Computed values

crystal & case & theory & remark & ΔE per surface charge pair added by H$_{2}$O uptake, vs. the bare slab (negative if favorable) [eV] \\
\hline
isolated slab with 6 metal-atom layers built from bulk ferroelectric Pca21 Hf$_{0.5}$Zr$_{0.5}$O$_{2}$ in the (001) orientation & polar axis c, Hf and Zr in alternate planes, at +1.5% biaxial strain, with 1 × (OH⁻ added on the positive face and H⁺ added on the negative face) per 27 Å² cell & one-shot HSE06 on r2SCAN+rVV10 orbitals and geometries & not checked against measurements; rough, as the bare film leaves this phase & -0.763 \\